Calculations on CoPt2Ni (space group Cmmm) (-1% biaxial strain in the (010) plane) with GGA-PBEsol yield a lattice constant a of 5.292 Å, a lattice constant b of 7.302 Å, a lattice constant c of 2.644 Å, a density of 16.50 g/cm³, a mean distance to the nearest neighbour of 2.614 Å and a shortest distance from Pt to its first shell of neighbours of 2.614 Å.
With r²SCAN, we obtain for La2CoIn5Ga5 (space group I-4m2) (+1% biaxial strain in the (100) plane, other dimensions held) a density of states within about 0.4 eV of the Fermi level of 0.310 states/eV per atom, an energy relative to the unstrained cell of 1.656 meV/atom and a mean in-plane stress, positive in tension of 1.113 GPa.
Calculations on Na2H4NiSe2O10 (space group P-1) (+2% biaxial strain in the (100) plane, other dimensions held) with r2SCAN0 yield a calculated band gap of 6.0 eV.
Calculations on Si5Sn (space group #119) with GGA-PBEsol yield an elastic constant C33 of 133.8 GPa, an elastic constant C44 of 60.68 GPa, a Poisson's ratio (Hill average) of 0.241, a Vickers hardness (empirical estimate) of 7.709 GPa, a longitudinal speed of sound in a polycrystal of 6.803 km/s and a transverse speed of sound in a polycrystal of 3.972 km/s.
Calculations on ordered CsPbCl1.5Br1.5 (space group #47) (under uniaxial strain of +2.4% in the [010] direction) with SevenNet-0 (machine-learned potential) yield an energy relative to the unstrained cell of 2.795 meV/atom and a uniaxial stress, positive in tension of 0.894 GPa.
Calculations on CoGePd3Si3 (space group #6) (biaxially strained by +2% in the (001) plane) with GGA-PBE yield a density of states within about 0.2 eV of the Fermi level of 0.309 states/eV per atom, an energy relative to the unstrained cell of 7.547 meV/atom and a mean in-plane stress, positive in tension of 4.012 GPa.
With GGA-PBE, we obtain for Al3BiPSb (space group #156) an elastic constant C44 of 25.57 GPa, a Poisson's ratio (Hill average) of 0.277, a longitudinal speed of sound in a polycrystal of 4.466 km/s, a transverse speed of sound in a polycrystal of 2.482 km/s and an elastic Debye temperature of 271.8 K.
Calculations on AsHg2PSr (space group #99) with WC (remark: doubtful) yield a density of states within about 0.2 eV of the Fermi level of 0.086 states/eV per atom.
Calculations on CoO6Sr2V (space group #8) with r²SCAN yield a net magnetic moment of 0.4 μB per atom.
Calculations on Bi2FeNi (space group #65) (under uniaxial strain of -2.4% in the [100] direction) with GGA-PBEsol yield a density of states within about 0.4 eV of the Fermi level of 0.811 states/eV per atom, a spin polarisation near the Fermi level of -28.58 %, a largest spin moment on one atom of 2.394 μB, an energy relative to the unstrained cell of 3.675 meV/atom and a uniaxial stress, positive in tension of -2.493 GPa.
With PET-OMAD-S (machine-learned potential), we obtain for HfSiC2 (space group P3m1) a formation energy of -0.1 eV per atom.
With GGA-PBEsol, we obtain for a sheet of PtMoSe4 a work function of 4.7 eV.
With GGA-PBE, we obtain for ordered Si2.5Ge0.5N4 (space group #6) (+4.5% (001) biaxial strain, out-of-plane dimension fixed) a hole mass (harmonic mean over directions) of 1.096 m_e, an energy relative to the unstrained cell of 66.80 meV/atom and a mean in-plane stress, positive in tension of 19.99 GPa.
With GFN1-xTB (tight binding), we obtain for WMoS4 (space group P-6m2) (+2% biaxial strain in the (0001) plane, other dimensions held) (remark: doubtful: it relaxed to a cell whose proportions differ from the given one's by over 8%) a lowest optical phonon at the zone centre (negative if imaginary) of 20.69 cm⁻¹.
Calculations on ordered PtSe1.25Te0.75 (space group #156) with PBE+D3(BJ) yield a formation energy of -0.4 eV per atom.
Calculations on ordered Sn0.25Ge0.75Se0.5Te0.5 (space group #12) with PET-OMAD-S (machine-learned potential) yield a formation energy of -0.2 eV per atom.
With PBEsol+D3(BJ), we obtain for NaLiSiH6 (space group F-43m) (-0.5% uniaxial strain along [111]) an energy relative to the unstrained cell of 0.101 meV/atom and a uniaxial stress, positive in tension of -0.297 GPa.
With PET-OMat-S (machine-learned potential), we obtain for Tl2Ga2SeTe3 (space group Pma2) a formation energy of -0.4 eV per atom.
With GGA-PBE, we obtain for SmMn4Cu5Si4 (space group I4/mcm) a volume of 14 Å³ per atom.
Calculations on CoAuC4 (space group R-3m) with r²SCAN yield a density of states within about 0.2 eV of the Fermi level of 0.383 states/eV per atom.
Calculations on PbCd3Se2Te2 (space group R3m) with PET-OMat-S (machine-learned potential) yield a lowest optical phonon at the zone centre (negative if imaginary) of -37.54 cm⁻¹.
Calculations on BrCl5Rb6 (space group #65) with PET-OMAD-S (machine-learned potential) yield a volume of 30 Å³ per atom.
Calculations on Al2LaO6Sc (space group #121) with GGA-PBE yield a hole mass (harmonic mean over directions) of 1.047 m_e.
Calculations on cubic perovskite RbMgF3 (space group Pm-3m) with GGA-PBEsol yield a mean electron effective mass of 0.46 electron masses.